Calculated properties

Formula, Symmetry, Theory, Result
orthorhombic gadolinium oxycarbonate (Gd₂O₂(CO₃)), "Cmcm, no. 63", r2SCAN shifted to the HSE06 gap, refractive index n_a at 589 nm 1.83; b-axis refractive index at 589 nm 1.93; index of refraction for c-polarized light (589 nm) 1.92
tetragonal LaMnO₆SrW, "I4̄, no. 82", r2SCAN+U, magnetization M 0.00 μB/atom
rhombohedral FrGdS₂, "R3̄m, no. 166", r2SCAN+rVV10, occupation n_5d per Gd atom 1.7; occupation n_4f per Gd atom 7.1; centre of gravity of the occupied Gd 4f states with respect to the top of the valence band -3.74 eV; occupation n_3p per S atom 4.9; centre of gravity of the occupied S 3p states with respect to the top of the valence band -1.27 eV
tetragonal Al₄CeRhSi₂, "P4/mmm, no. 123", DFT-r2SCAN, occupation n_3p per Al atom 2.0; centroid of the occupied Al 3p PDOS (E_F = 0) -4.07 eV; occupation n_3p per Si atom 2.9; centroid of the occupied Si 3p PDOS (E_F = 0) -4.00 eV